DFT results

Calculations on slip by 1/2[1-10] on the (111) plane in zinc telluride [F-43m] (shuffle plane, 3% tension along the slip-plane normal, work done against that constant stress included) with HSE06 on r2SCAN geometries (remark: not checked against measurements) yield a γ_us (normal relaxation only) of 716 mJ/m².
Calculations on [1-10](112) slip in niobium monophosphide [I4_1md] (d = 1.82 Å between the atomic planes on either side of the cut) with PBEsol on r2SCAN geometries (remark: not checked against measurements) yield a γ_us (normal relaxation only) of 2973 mJ/m².
Calculations on slip by 1/6[11-2] on the (111) plane in carbon [Fd-3m] (glide set) with r2SCAN (remark: not checked against measurements) yield a γ_us (normal relaxation only) of 5859 mJ/m², a fraction of the full slip at which the generalized stacking fault energy peaks, relaxed only along the normal of 0.5, an ideal shear strength (atoms relaxed only normal to the slip plane) of 138.98 GPa and a generalised stacking fault energy at complete slip, with relaxation restricted to the normal direction of 296 mJ/m².
Calculations on slip by 1/3[1-100] on the (0001) plane in osmium [P6_3/mmc] (3% compressive strain normal to the plane, including the work done against the constant normal stress) with LDA on r2SCAN geometries (remark: not checked against measurements) yield a γ_us (normal relaxation only) of 1708 mJ/m² and a generalised stacking fault energy at complete slip, with relaxation restricted to the normal direction of 1013 mJ/m².
With r2SCAN, we obtain for slip by 1/2[1-10] on (111) in InP [F-43m] (in the shuffle set) (remark: not checked against measurements) a γ_us (normal relaxation only) of 1016 mJ/m², a fraction of the full slip at which the generalized stacking fault energy peaks, relaxed only along the normal of 0.5 and an ideal shear strength (atoms relaxed only normal to the slip plane) of 8.16 GPa.
With r2SCAN, we obtain for slip by 1/6[-1-12] on the (111) plane in zirconium mononitride [Fm-3m] (remark: not checked against measurements) a γ_us (normal relaxation only) of 1504 mJ/m², a fraction of the full slip at which the generalized stacking fault energy peaks, relaxed only along the normal of 0.58, an ideal shear strength (atoms relaxed only normal to the slip plane) of 23.17 GPa and a generalised stacking fault energy at complete slip, with relaxation restricted to the normal direction of 1035 mJ/m².
With r2SCAN, we obtain for slip by 1/6[11-2] on the (111) plane in carborundum [F-43m] (glide set, on the plane adjacent to a pre-existing intrinsic stacking fault, as in twinning) (remark: not checked against measurements) a γ_us (normal relaxation only, referenced to perfect crystal) of 3066 mJ/m², a fraction of the full slip at which the generalized stacking fault energy peaks, relaxed only along the normal of 0.5, an ideal shear strength (atoms relaxed only normal to the slip plane) of 54.94 GPa and a generalized stacking fault energy (GSFE) at the end of the slip path, referenced to the perfect crystal, relaxed only normal to the fault plane of -1.7 mJ/m².
Calculations on slip by 1/3[2-1-10] on the (01-11) plane in tungsten monocarbide [P-6m2] with LDA on r2SCAN geometries (remark: not checked against measurements) yield an unstable stacking fault energy γ_usf with in-plane relaxation also allowed of 2927 mJ/m².
Calculations on slip by 1/2[1-10] on the (111) plane in zinc(II) sulfide [F-43m] (shuffle set, 2% biaxial compressive strain in the slip plane) with LDA on r2SCAN geometries (remark: not checked against measurements) yield an unstable stacking fault energy γ_usf with in-plane relaxation also allowed of 825 mJ/m².
With r2SCAN, we obtain for slip by 1/2[1-10] on (111) in CaF2 [Fm-3m] (between atomic planes 1.57 Å apart) (remark: not checked against measurements) a γ_us (normal relaxation only) of 978 mJ/m², a fraction of the full slip at which the generalized stacking fault energy peaks, relaxed only along the normal of 0.5 and an ideal shear strength (atoms relaxed only normal to the slip plane) of 12.19 GPa.
With LDA on r2SCAN geometries, we obtain for slip by 1/6[11-2] on (111) in Al3Sc [Pm-3m] (between atomic planes 2.36 Å apart) (remark: not checked against measurements) a γ_us (normal relaxation only) of 614 mJ/m² and a generalised stacking fault energy at complete slip, with relaxation restricted to the normal direction of 568 mJ/m².
With LDA on r2SCAN geometries, we obtain for [010](001) slip in tantalum trialuminide [I4/mmm] (d = 2.13 Å between the atomic planes on either side of the cut) (remark: not checked against measurements) a γ_us (normal relaxation only) of 2561 mJ/m².
Calculations on slip by 1/6[11-2] on the (111) plane in zinc(II) selenide [F-43m] (glide set, electron-doped to 10×10²⁰ e⁻/cm³) with r2SCAN (remark: not checked against measurements) yield a γ_us (normal relaxation only) of 703 mJ/m², a fraction of the full slip at which the generalized stacking fault energy peaks, relaxed only along the normal of 0.5, an ideal shear strength (atoms relaxed only normal to the slip plane) of 10.15 GPa and a generalised stacking fault energy at complete slip, with relaxation restricted to the normal direction of 29.0 mJ/m².
Calculations on [001](010) slip in palladium monogermanide [Pnma] (slip between adjacent atomic layers 1.78 Å apart, cell setting with b < a < c) with RPBE on r2SCAN geometries (remark: not checked against measurements) yield a γ_us (normal relaxation only) of 998 mJ/m².
With r2SCAN, we obtain for slip by 1/6[11-2] on the (111) plane in elemental silver [Fm-3m] (2% biaxial compressive strain in the plane) (remark: not checked against measurements) a γ_us (normal relaxation only) of 91.3 mJ/m², a fraction of the full slip at which the generalized stacking fault energy peaks, relaxed only along the normal of 0.52, an ideal shear strength (atoms relaxed only normal to the slip plane) of 1.68 GPa and a generalised stacking fault energy at complete slip, with relaxation restricted to the normal direction of 16.2 mJ/m².
Calculations on slip by 1/2[1-10] on the (111) plane in cadmium(II) telluride [F-43m] (shuffle-type slip, 2×10²⁰ e⁻/cm³ of free carriers) with r2SCAN (remark: not checked against measurements) yield a γ_us (normal relaxation only) of 467 mJ/m², a fraction of the full slip at which the generalized stacking fault energy peaks, relaxed only along the normal of 0.5 and an ideal shear strength (atoms relaxed only normal to the slip plane) of 3.44 GPa.